Calculated properties

At the HISS+SOC level, the (11-20) surface of InAl3P2Sb2 in P3m1 (4.2 Å film) shows a calculated minimum direct energy gap of 2.676 eV.
According to BLYP, an Ag1 C2 Rb1(110) slab in P4/mmm (18.9 Å thick) has a calculated minimum direct energy gap of 2.586 eV.
At the DFT (LDA) level, Al2 Ga3 In1 N6 in C2 shows a calculated minimum direct energy gap of 1.903 eV.
According to DFT-HSE06, the (11-20) surface of CsBr3 in R-3m (12.8 Å film) has a calculated minimum direct energy gap of 3.237 eV.
According to DFT-HSE06, a two-dimensional structure of At2 Pb1 in P6_3mc (4-layer-thick film) has a calculated minimum direct energy gap of 2.245 eV and a direction-averaged hole mass mh (harmonic mean) of 3.143 m0.
According to DFT-HSE06, an Al2 B2 P3 Sb1(11-20) slab in R3m (7.3 Å thick) has a calculated minimum direct energy gap of 1.558 eV.
According to DFT-HSE06, NaBeSb in P63/mmc has a calculated minimum direct energy gap of 2.117 eV.
At the DFT (LDA) level, an O3 S1 Sr1(010) slab in P2_1/m (7.9 Å thick) shows a calculated minimum direct energy gap of 4.034 eV.
At the r2SCAN+rVV10 level, a Ge2 Mg1 O6 Sn1(001) slab in C2/c (8.0 Å thick) shows a calculated minimum direct energy gap of 2.927 eV.
At the HSE12 level, high-temperature BaGeO3 shows a calculated minimum direct energy gap of 6.050 eV.
According to r2SCAN+D3(BJ)-ATM, the (11-20) surface of Mg2CdZnSe4 in P3m1 (4.2 Å film) has a calculated minimum direct energy gap of 3.204 eV.
At the HISS level, PdZnF6 in R-3 shows a calculated minimum direct energy gap of 4.886 eV.